{"formula": "Si7N8", "sg": "#44", "xc": "r2SCAN meta-GGA", "cell volume per atom [A^3/atom]": 11.8}
{"formula": "cassiterite (SnO2)", "experiment": "shear modulus = 101.67 GPa (rutile, 298 K, Hill average from single-crystal constants, ultrasonic pulse), Young's modulus = 263 GPa (298 K)", "xc": "r2SCAN meta-GGA", "G [GPa]": 99, "Young's modulus of elasticity [GPa]": 256}
{"formula": "Nb4TaS4", "sg": "#6", "xc": "RPBE", "E_ads(H) from RPBE [eV]": -0.94}
{"formula": "ScCoGe", "sg": "P-62m", "xc": "r2SCAN meta-GGA", "G [GPa]": 70, "Young's modulus of elasticity [GPa]": 175}
{"formula": "Pt2GaSe6", "sg": "C2/m", "case": "neutral Se vacancy", "xc": "r2SCAN+D4", "change in net magnetic moment per vacancy [μ_B]": 0.00}
{"formula": "Sc3BiS6", "sg": "#11", "xc": "r2SCAN meta-GGA", "crystallographic density D_x [g/cm3]": 4.24, "energy above the convex hull of competing phases [meV per atom]": 46, "cohesive energy E_c [eV atom⁻¹]": 4.90}
{"formula": "InCd3Mg8Te12", "sg": "#1", "xc": "HSEsol", "theoretical band gap E_g [eV]": 0.00}
{"formula": "Ta17Se3S4", "sg": "#129", "xc": "r2SCAN+rVV10", "crystallographic density D_x [g/cm3]": 13.40, "energy above the convex hull of competing phases [meV per atom]": 27, "cohesive energy E_c [eV atom⁻¹]": 7.31, "DOS at the Fermi level [per eV per atom]": 0.61}
{"formula": "Al5BeZn5Mg4Li4NaTe20", "sg": "#1", "xc": "r2SCAN meta-GGA", "E_form [eV atom⁻¹]": -0.78}
{"formula": "Nb4HfIn4Ba7O24", "sg": "#160", "xc": "r2SCAN meta-GGA", "E_form [eV atom⁻¹]": -2.92}
{"formula": "BiPtO", "sg": "P4/nmm", "xc": "r2SCAN+rVV10", "crystallographic density D_x [g/cm3]": 12.96, "energy above the convex hull of competing phases [meV per atom]": 273, "cohesive energy E_c [eV atom⁻¹]": 4.37, "DOS at the Fermi level [per eV per atom]": 0.39}
{"formula": "Y6Ge2SiS14", "sg": "#143", "xc": "r2SCAN meta-GGA", "net spin moment [μB per atom]": 0.00}
{"formula": "Nb6Sr3F20", "sg": "#165", "xc": "r2SCAN meta-GGA", "cell volume per atom [A^3/atom]": 16.0}
{"formula": "trigonal YOF", "xc": "r2SCAN+U, at the ground state's structure", "estimated depth of the Ce³⁺ 5d level below the conduction band edge [eV]": 0.69}
{"formula": "Ti5HfBaO3N5", "sg": "#139", "xc": "r2SCAN meta-GGA", "net spin moment [μB per atom]": 0.00}
{"formula": "GaCo2Ta2As", "sg": "#122", "xc": "r2SCAN meta-GGA", "net spin moment [μB per atom]": 0.00}
{"formula": "Ru4ThCs3Si2P2", "sg": "#129", "case": "rich: Cs", "xc": "r2SCAN+rVV10", "surface energy of the easiest face's lowest-energy termination at the highest allowed cesium chemical potential [J m⁻²]": 0.10}
{"formula": "SnTl2B6O12", "sg": "#148", "xc": "r2SCAN meta-GGA", "crystallographic density D_x [g/cm3]": 5.05, "energy above the convex hull of competing phases [meV per atom]": 13, "cohesive energy E_c [eV atom⁻¹]": 6.00}
{"formula": "In3AsSe3", "sg": "#8", "case": "(20-1) surface plane", "xc": "r2SCAN+rVV10", "remark": "may be polar", "surface formation energy [J m⁻²]": 0.57}
{"formula": "Fe11YSi", "sg": "#129", "xc": "r2SCAN meta-GGA", "E_form [eV atom⁻¹]": -0.11}
{"formula": "ReAu5Bi3Sb9", "sg": "P-3", "case": "(11-21) surface", "xc": "r2SCAN meta-GGA", "remark": "perhaps lowered by a distortion", "surface formation energy [J m⁻²]": 0.58}
{"formula": "Al6GaIn8AgO24", "sg": "#156", "xc": "r2SCANh", "net spin moment [μB per atom]": 0.00}
{"formula": "Nb3HC2O", "sg": "#164", "case": "(0001) surface plane", "xc": "r2SCAN meta-GGA", "work function Φ [eV]": 5.50}
{"formula": "Cu2NiSr3", "sg": "#63", "case": "(010) surface plane, treated as non-magnetic", "xc": "DFT (PBEsol)", "work function Φ [eV]": 2.28}
{"formula": "ZnBa3O4", "sg": "#123", "xc": "r2SCAN meta-GGA", "bulk modulus B [GPa]": 74}
{"formula": "ordered MgTe0.25Se0.75", "sg": "#166", "xc": "an optimally tuned hybrid with spin-orbit coupling", "theoretical band gap E_g [eV]": 1.35}
{"formula": "Ti4Pt2N3", "sg": "#164", "case": "(11-20) surface plane", "xc": "r2SCAN meta-GGA", "adsorption energy E_ads of F at the r2SCAN level [eV]": -2.83}
{"formula": "Cs2CuMnSe2S2", "sg": "Fdd2", "xc": "r2SCAN meta-GGA", "remark": "the magnetic order is undecided", "maximum atomic magnetic moment μ_max [μ_B]": 2.26, "volume magnetization μ_0M [T]": 0.09, "energy gain of the FM state over the most stable alternative spin configuration [meV per magnetic atom]": 1}
{"formula": "PbCaTe2", "sg": "#166", "case": "(0001) surface plane", "xc": "r2SCAN+rVV10", "surface formation energy [J m⁻²]": 0.52}
{"formula": "Ga2InAs3", "sg": "#36", "xc": "r2SCAN+rVV10", "cell volume per atom [A^3/atom]": 24.2}
{"formula": "Cs2NiAl4Si2", "sg": "Ccce", "xc": "r2SCAN+rVV10", "theoretical band gap E_g [eV]": 0.00}
{"formula": "Ga2Mg6O9", "sg": "#162", "xc": "HSE06 hybrid DFT", "theoretical smallest direct gap [eV]": 5.69, "crystallographic density D_x [g/cm3]": 4.37, "energy above the convex hull of competing phases [meV per atom]": 70}